Computed values

Q: What does a dielectric-dependent hybrid + spin-orbit coupling give for the PbSnO3/CaSnO3 heterojunction on GdScO3(001)?
A: The valence band step from CaSnO3 to PbSnO3 is 1.21 eV, the calculated energy gap of PbSnO3 is 3.22 eV and the calculated energy gap of CaSnO3 is 4.95 eV.

Task: estimate the a dielectric-dependent hybrid + spin-orbit coupling result for the β-In0.25Ga1.75O3/β-Al1.5In0.5O3 heterojunction on β-In0.25Ga1.75O3(−201) (remark: this method failed a lab check: barrier for holes).
Answer: valence band step from β-Al1.5In0.5O3 to β-In0.25Ga1.75O3 0.256 eV

Task: estimate the HSE06 + spin-orbit coupling result for the Ge0.875Sn0.125/Si0.875Sn0.125 heterojunction on Si0.375Ge0.625(110).
Answer: valence band step from Si0.875Sn0.125 to Ge0.875Sn0.125 0.812 eV and calculated energy gap of Si0.875Sn0.125 0.836 eV

Task: estimate the a dielectric-dependent hybrid + spin-orbit coupling result for the β-Al0.5In0.25Ga1.25O3/β-Al1.5In0.25Ga0.25O3 heterojunction on β-Al0.75Ga1.25O3(010) (remark: this method failed a lab check: barrier for holes).
Answer: valence band step from β-Al1.5In0.25Ga0.25O3 to β-Al0.5In0.25Ga1.25O3 0.322 eV